Simulation summary

Q: What does DFT-HSE06 give for monoclinic LaY5C3Se3 (space group Cm, No. 8)?
A: The ΔE_mix vs. R-3m Y2CSe and R-3m La2CSe is 18.31 meV per atom.